## α-quartz-type SiO2(10-10) with a vicinal silanol density of 7.6 per nm², surface Si atom (bonded to 3 O, and to O of the adsorbate; 1.2 Å below the adsorbate-free surface's top heavy atom) beside adsorbed atomic O, θ = 0.76 nm⁻²
PBEsol ΔSCF on r2SCAN+rVV10 geometries results
remark: its lab check passed, but had no case like this; at best metastable, as a reacted form is lower; a bond of the surface opens
E_B(Si 2p3/2) (adsorbate-free surface E_vac = 0, calibrated to one experimental line): 108.51 eV
Si 2p3/2 binding energy shift relative to the substrate peak: -0.02 eV

## bare Ge(100) slab with p(2×2) dimer buckling, Si atom (bonded to O and 3 C) of intact adsorbed SiMe3(OMe), θ = 0.78 nm⁻²
HSE06 ΔSCF on r2SCAN+rVV10 geometries results
remark: its lab check passed, but had no case like this
E_B(Si 2p3/2) (adsorbate-free surface E_vac = 0, calibrated to one experimental line): 106.53 eV